Si$_{28}$B$_{6}$P$_{4}$O$_{75}$ glass (a borophosphosilicate with Si, B and P in the atomic proportions 14:3:2), reaction P=O + HCl → P(Cl)-OH of one molecule with one P=O bond, at one 1.45 Å bond picked for a low transition state and for a low product, with the attacked P bonded to 4 O, and the double bond's O to 1 P, with the molecule beside it, before it reacts by r2SCAN+rVV10 (remark: the glass is a bond-switching model) => Bader charge on the attacked P atom 3.78 e, Bader net atomic charge q(O) of the double-bond oxygen -1.44 e, Bader charge q of the Cl from the incoming molecule -0.53 e, Bader charge on the transferred H atom 0.47 e
freestanding Hf$_{0.5}$Zr$_{0.5}$O$_{2}$ membrane with (201) faces and 12 cation layers, derived from the antipolar orthorhombic Pbca polymorph, bare slab with cations ordered in alternating Hf and Zr planes, Miller indices for a 10.0 × 5.2 × 5.1 Å cell by one-shot HSE06 on r2SCAN+rVV10 orbitals and geometries (remark: not checked against measurements; the k-mesh can miss a band edge) => E$_{vac}$ − E$_{CBM}$(bulk) averaged over both faces 1.38 eV